DFT (PBEsol) predicts that NbSi2 (space group P2_1/m, monoclinic) has a density of states within about 0.4 eV of the Fermi level of 0.402 states/eV per atom.